pristine Ru(0001) against a methylated amorphous SiO2 model of SiOCH bearing 2.8 Si-CH3 and 1.4 OH groups per nm², initial uptake of (2,4-dimethylpentadienyl)(ethylcyclopentadienyl)ruthenium after the inhibitor trimethoxy(propyl)silane (100 Pa; a layer with a one-molecule gap in each cell wherever it stays), partial pressure of the precursor: 10 Pa | transition-state theory on r2SCAN+rVV10 (no better than guessing on published processes) (remark: this method missed its lab check on sticking probabilities; first steps on ideal surfaces, not a film's selectivity; one patch of a glass that a learned potential made; the limits are for a further step that takes 1 s or no time; the slab may have a lower form; this approach missed its lab check on selectivity; uptake on SiOCH may be too low) | lower limit of log10 of the uptake rate on Ru(0001) over that on SiOCH (150 °C) 11.2 | upper limit of log10 of the uptake rate on Ru(0001) over that on SiOCH (150 °C) 12.7